formula & space group & case & method & remark & ⁹¹Zr principal hyperfine coupling constant of smallest magnitude [MHz] & A(⁹¹Zr) principal value (middle in magnitude) [MHz] & ⁹¹Zr hyperfine interaction tensor eigenvalue of greatest magnitude [MHz] \\
\hline
baddeleyite (ZrO2) & - & Y replacing Zr, charge +1, spin 1, about C1 symmetry, nucleus: Zr with 7 O at 2.09 to 2.17 Å, 2.17 Å from the atom with the most spin & HSE06 hybrid DFT & a lower, rearranged state exists; the isotropic part is numerically unsure by about 3 MHz; the isotropic part lacks core polarization & 12.5 & 12.8 & 13.3 \\
ordered Hf0.5Zr0.5O2 & Pc, #7 & Ti–Y complex (Ti_Hf–Y_Hf), polar orthorhombic phase, Hf and Zr in alternate (001) planes, charge 0, spin 1/2, about C1 symmetry, nucleus: Zr with 7 O at 2.03 to 2.29 Å, 2.27 Å from the atom with the most spin & HSE06 hybrid DFT & hardly checked against measurements for such a metal; a lower, rearranged state exists; the isotropic part is numerically unsure by about 3 MHz; the isotropic part lacks core polarization & 4.25 & 5.61 & 5.93 \\